Calculated properties

Crystal; Symmetry; Theory; Electronic contribution to the dielectric constant from r2SCAN; expt.
TiCu₄S₄; P-43m, #215; r2SCAN; 8.90; -
Cd₂PI; I-42d, #122; r2SCAN; 6.26; -
AgLa₂SeBr₅; Pm, #6; r2SCAN; 5.11; -
SnBa₂CsS₄Cl; I4/mcm, #140; r2SCAN; 4.28; -
GeCN₂; P2/c, #13; r2SCAN; 4.35; -
1T-SnSe2; P-3m1; r2SCAN; 10.13; electronic permittivity = 9.4 (along c, infrared reflectivity)
W2Mo3Se2S8; P3m1; r2SCAN; 11.60; -
Lu₂Sn₂O₇ (lutetium stannate); Fd-3m, #227; r2SCAN; 4.07; -
KC₂N₃ (potassium dicyanamide); P2/c, #13; r2SCAN; 3.13; -
KIO₃ (potassium iodate); Pna2₁, #33; r2SCAN; 3.25; -
RhLiRb₂Br₆; P-3m1, #164; r2SCAN; 3.61; -
Be₃SrO₄; P-62c, #190; r2SCAN; 2.98; -
KSnAs; P63mc; r2SCAN; 8.73; -
Sr₂AsBr; R-3m, #166; r2SCAN; 5.07; -
Ta₃AgCa₂O₁₀; I-4m2, #119; r2SCAN; 4.21; -
ThVN3; R3c; r2SCAN; 13.89; -
α-HgI2; P42/nmc; r2SCAN; 5.50; -
SnZr₂O₆; C2/m, #12; r2SCAN; 4.44; -
CsSrBiO3; P-3m1; r2SCAN; 3.71; -
Al₃Tl₄Ge₃O₁₂Cl; P-43n, #218; r2SCAN; 3.03; -
AlHfF7; P21; r2SCAN; 2.26; -
Ca(SCN)₂ (calcium thiocyanate); P-4m2, #115; r2SCAN; 3.33; -
BaC4O4; I41/a; r2SCAN; 3.20; -
BaKCl₃; P3m1, #156; r2SCAN; 2.62; -